crystal; space group; system; theory; remark; result; lab value
LuFeNO; P4/mmm, no. 123; spin-parallel state; rev-vdW-DF2; -; net magnetic moment μ 0.95 μ_B/atom; -
C₃S₂; Cmce, no. 64; -; rev-vdW-DF2; -; calculated band gap 1.70 eV; -
HfNiGe; P4/nmm, no. 129; -; PBEsol+DMFT; -; "maximum long-time d-shell magnetic moment in the paramagnetic phase 0.093 μ_B; maximum instantaneous local moment of a d shell 0.999 μ_B; effective mass enhancement 1.246"; -
CaAg₆Ge₂; P4/mmm, no. 123; -; DFT-PBEsol; -; electronic DOS in a window of about ±0.2 eV centered on the Fermi energy 0.252 states/eV per atom; -
Ti2AuAg; Pmm2; -; DFT-PBEsol; -; net magnetic moment μ 0.29 μ_B/atom; -
Ti₃RuRh₂; P4/mmm, no. 123; -; TPSS; -; electronic DOS in a window of about ±0.2 eV centered on the Fermi energy 1.033 states/eV per atom; -
Cu₄Rh₂NiAl₇; C2/m, no. 12; in the Ru₄Rh₂NiAl₇ lattice; DFT-r2SCAN; -; "mean NN distance 2.535 Å; Cu-site bond distance averaged over the first neighbor shell 2.679 Å"; -
RhSn₄; P3₁21, no. 152; at p = 1.5 GPa; PET-OMAD-S (machine-learned potential); -; volume per atom 22.3 Å³ per atom; -
Sc2Ti2BiSb; I4mm; -; DFT-HSE06; without LO-TO splitting; highest optical phonon frequency at Γ 265 cm⁻¹; -
CsRbCdNiF₆; F4̄3m, no. 216; spins antiparallel between neighbouring (001) planes; MS0; doubtful: it includes the strain energy of another functional's geometry; total energy relative to the FM-initialised calculation -6.35 meV per Ni atom; -
ZrPdAuTl; F4̄3m, no. 216; -; PET-OMat-S (machine-learned potential); -; ΔH_f -0.34 eV atom⁻¹; -
CuCoSnS₄; Imma, no. 74; -; DFT-PBEsol; -; "Hill-averaged shear modulus G_H 48.47 GPa; Young's modulus E in the Hill approximation 124.9 GPa; Hill-averaged Poisson ratio 0.289; longitudinal sound velocity v_l (polycrystalline) 5.684 km s⁻¹; polycrystalline shear wave velocity 3.097 km s⁻¹"; -
Na₂LiFeH₆; P3̄m1, no. 164; uud state; LDA (VWN); -; net magnetic moment μ 0.03 μ_B/atom; -
ScCr₂Ge₂; I4/mmm, no. 139; (001) biaxial strain, ε = -1.5%; DFT-r2SCAN; -; volume per atom 16.5 Å³ per atom; -
ilmenite-type ZnTiO₃; R3̄, no. 148; R3̄ ordering, 25% unlike pairs; DFT-HSE06; -; "lattice constant a 5.073 Å; c 13.93 Å; calculated density 5.173 g/cm³; mean NN distance 1.900 Å"; "ZnTiO3 (R-3): density 5.12 g/cm³ (298 K); ZnTiO3 (ilmenite, R-3): a = 5.079, c = 13.927 Å"
Ir3CuAl4; I4/mmm; I4/mmm order with 50% unlike pairs; vdW-DF-C09; -; electronic DOS in a window of about ±0.4 eV centered on the Fermi energy 0.257 states/eV per atom; -